Computed values

- Ca₄Ag₃In (space group R-3m): r²SCAN width of hyperbolic range 0.00 eV, mean interband ε2 from 800 to 2500 nm 48
- LaMg₁₄Al (space group Amm2): r²SCAN states at the Fermi level 0.40 per eV per atom
- Sc₃AgAu₂ (space group P4/mmm): r²SCAN nearest neighbours (Sc–Au) 2.92 Å, nearest neighbours (Sc–Ag) 2.96 Å
- ReOs₃ (space group P6₃/mmc): r²SCAN mean Bader basin volume (Re) 13.2 Å³, mean Bader basin volume (Os) 14.5 Å³
- AgMnSe₂ (space group P-3m1): r²SCAN site moments (Ag) -0.04 μB, site moments (Mn) 4.07 μB, site moments (Se) -0.11 μB
- Cr₉Ru₄ (space group R-3m): r²SCAN states at the Fermi level per eV per atom of its element (Cr 3d) 0.73, states at the Fermi level per eV per atom of its element (Ru 4d) 0.69
- Sr₂SnBi₂ (space group P4/mbm): r2SCAN+rVV10 wavelength (dip in reflectance) 690 nm, reflectance (dip in reflectance) 42 %
- V2RuGe (space group P21/m): r²SCAN electrons per atom (filled shells, Ge 4p) 3.0, band centre from the Fermi level (filled shells, Ge 4p) -4.23 eV
- (NH₄)₃Ga₂(PO₄)₃ (space group C2/c): r2SCAN + spin-orbit coupling valence spin splitting 0.00 meV, valence spin splitting coefficient α 0.00 eV Å, conduction spin splitting 0.00 meV, conduction spin splitting coefficient α 0.00 eV Å
- TlBiP₂Se₆ (space group P2₁/c): r2SCAN+rVV10 mean Bader basin volume (Tl) 29.9 Å³, mean Bader basin volume (Bi) 23.9 Å³, mean Bader basin volume (P) 14.8 Å³, mean Bader basin volume (Se) 30.6 Å³
- beta-Dy: r²SCAN unscreened plasma energy of free electrons 4.73 eV, lowest plasmon 5.81 eV, sunlight absorbed by an opaque piece 45 %, daylight through a 10 nm film 32 %, mean interband ε2 from 800 to 2500 nm 13
- K₂NiRhF₆ (space group I4/mmm): r2SCAN+U shifted to the HSE06 gap refractive index at long wavelengths 1.59, electronic permittivity 2.51, refractive index at 589 nm 1.61, birefringence at long wavelengths 0.006, birefringence at 589 nm 0.006, Abbe number 28
- AgAuAl₂Te₄ (space group I-4): r2SCAN+rVV10 hole mass (in the ab plane) 0.63 m_e, hole mass (along c) 0.35 m_e
- Hf₄InC₂P (space group P-6m2): r²SCAN interband ε2 (3 eV) 13, interband ε2 (5 eV) 9.6
- ScPdGa (space group P6₃/mmc): r²SCAN plasma frequency 5.06 eV, rms Fermi velocity 6.43 ×10⁵ m/s, resistivity times mean free path 12.7 ×10⁻¹⁶ Ω m², lowest plasma frequency 4.51 eV, highest plasma frequency 6.02 eV, resistivity times mean free path along best axis 9.10 ×10⁻¹⁶ Ω m²
- Ta₄OTe₉I₄ (space group C2/c): r2SCAN+rVV10 energy above hull 28 meV/atom, cohesive energy 4.17 eV/atom, density 6.80 g/cm³, formation energy with spin-orbit coupling -0.572 eV/atom